orthorhombic tungsten molybdenum oxide WMoO₆ (space group No. 26) was studied in HSE06@PBE, where its calculated energy band gap equals 3.0 eV.

MgZn3Si4N8 (space group P1) was studied in PBEsol, where its hole effective mass (harmonic mean over directions) equals 1.138 m0 and its energy of mixing ΔE_mix (reference states: ZnSiN₂ and MgSiN₂, both in space group Pna21) equals -1.063 meV atom⁻¹.

Within PBEsol, V6HgGe (space group Pm-3) is found to have a cell length a of 4.809 Å, a mass density of 8.644 g/cm^3, a mean nearest-neighbor separation of 2.390 Å and a mean interatomic distance between mercury and its 12 nearest neighbouring atoms of 2.714 Å.

Within LDA, rhombohedral SnGeSeTe(112̄0) (space group No. 160) (6.3 Å thick film) is found to have an E_vac − E_CBM of 4.3 eV.

orthorhombic titanium monosilicide(100) (space group No. 65) (9.0 Å thick film) was studied in r2SCAN, where its mean nearest-neighbor separation equals 2.628 Å, its geometric slab thickness excluding atomic radii equals 7.360 Å and its minimum nearest-neighbour distance equals 2.607 Å.

Within r2SCAN+rVV10, a substitutional Pb impurity at the In site (next to 9 Ta) in hexagonal Ta₆In₅ intermetallic (space group No. 194) (1 out of 20) (remark: doubtful: it includes the strain energy of another functional's geometry) is found to have a substitution energy of 0.6 eV.

A neutral Co-on-Si antisite defect in orthorhombic cobalt nickel ruthenium silicide Co₂NiRuSi₈ (space group No. 69) (supercell size: 24 atoms) was studied in PBEsol, where its N(E) within ~0.4 eV of EF equals 0.428 states/eV per atom, its near-EF spin polarization equals -1.75 %, its total spin magnetic moment of the cell equals 0.346 Bohr magnetons and its max. atomic spin moment ms equals 0.331 Bohr magnetons.

A substitutional B impurity at the C site in α-cristobalite-like carbon dioxide (x_B = 12.5%) was studied in PBE+D3(BJ) (remark: doubtful: the moment doesn't fit the electron count, so bands are partly filled on this k-mesh), where its total spin magnetic moment of the cell equals 0.637 Bohr magnetons and its max. atomic spin moment ms equals 0.052 Bohr magnetons.

monoclinic ruthenium cobalt silicide RuCoSi₄(110) (space group No. 12) (7.1 Å thick film) was studied in PBEsol, where its calculated energy band gap equals 0.0 eV.

Within r2SCAN+D3(BJ), a 2D slab of monoclinic zirconium tin sulfide ZrSnS₄ (space group No. 10) (1-layer slab) is found to have a mean nearest-neighbor separation of 2.557 Å, a vertical height h between the lowest and highest atoms of 2.917 Å, a cell length a of 3.657 Å and a b of 6.412 Å.

monoclinic HfTiGe₂Si₂(100) (space group No. 5) (8.7 Å thick film) was studied in PBE (remark: doubtful: it includes the strain energy of another functional's geometry), where its γ_surf equals 1.5 J m-2.

Within PBE0@PBE, monoclinic Zn₂SSe (space group No. 8) is found to have a calculated energy band gap of 3.5 eV.

Within r2SCAN+D4, orthorhombic potassium gold sulfide KAuS(100) (space group No. 63) (12.5 Å thick film) is found to have a γ_surf of 0.3 J m-2.

orthorhombic HfTiCSi (space group No. 26) was studied in PBE, where its N(E) within ~0.2 eV of EF equals 0.324 states/eV per atom.

A neutral Ti-on-Al antisite defect in rhombohedral titanium aluminum oxide TiAlO₃ (space group No. 161) (40-atom cell, μi = μi(pure element)) was studied in MACE-MPA-0 (machine-learned potential), where its defect formation energy equals -0.1 eV.

beta-silicon nitride(0001) (space group No. 176) (5.8 Å thick film) was studied in vdW-DF-C09, where its calculated smallest valence-to-conduction band gap at the same k-point equals 2.261 eV. When bulk Si3N4 (γ, spinel, Fd-3m) is measured, the band gap is 5.05 eV (direct).

Within LDA, a neutral Al-on-As antisite (site 3 of 6) in InGa4AlAs6 (space group P3m1) (36-atom cell) is found to have a total spin magnetic moment of the cell of 0.000 Bohr magnetons and a max. atomic spin moment ms of 0.000 Bohr magnetons.

tetragonal ScCu₃ intermetallic (space group No. 139) was studied in PBEsol (remark: doubtful: it includes the strain energy of another functional's geometry), where its heat of formation equals -0.1 eV atom⁻¹.

Zn4S3Se (space group P3m1) was studied in r2SCAN, where its cell length a equals 3.854 Å and its lattice constant c equals 12.66 Å.

rhombohedral Pb₄CdSTe₄(112̄0) (space group No. 160) (8.8 Å thick film) was studied in r2SCAN, where its γ_surf equals 0.2 J m-2.

Within PET-OMat-S (machine-learned potential), a substitutional Ta impurity at the W site in hexagonal tungsten molybdenum selenide WMoSe₄ (space group No. 187) (1 out of 4) (remark: doubtful: it includes the strain energy of another functional's geometry) is found to have a substitution energy of -0.8 eV.

Within HSE06, rhombohedral lead cadmium telluride PbCdTe₂ (space group No. 160) is found to have a calculated widest band gap in the vicinity of the Fermi level of 1.007 eV and a calculated highest occupied to lowest unoccupied eigenvalue gap of 1.007 eV.

Within optB88-vdW, a substitutional Ag impurity at the Ni site (site 2 of 3) in monoclinic nickel platinum silicide Ni₃PtSi₄ (space group No. 6) (1 out of 12) is found to have a N(E) within ~0.4 eV of EF of 0.307 states/eV per atom.

Within r2SCAN+D3(BJ), a 2D slab of rhombohedral cadmium chloride (space group No. 166) (2-layer stack) is found to have an IP of 8.4 eV.